Simulation summary

Crystal  Symmetry  System  Method  Remark  Result
Zn2OS  I-42d, #122  Li at the Zn position  r2SCAN with HSE06 band edges  further charges may be stable  PL FWHM (300 K, electron capture, initial charge 0) 0.47 eV
Al2Ca3Si3O12 garnet  -  P at the Si position  r2SCAN with HSE06 band edges  -  number of singly occupied orbitals in the +1 charge state 0.00; number of singly occupied orbitals in the 0 charge state 1; number of singly occupied orbitals in the -1 charge state 0.00
Al3Y5C4  P4/mbm, #127  (1 1 0) slab, Al-terminated, with C beneath  r2SCAN meta-GGA  -  workfunction 3.6 eV
VB3  R-3m, #166  (10-11) slab, B-terminated, with B and B beneath  r2SCAN meta-GGA  -  mean of the two principal surface stresses (tension positive) 3.5 N/m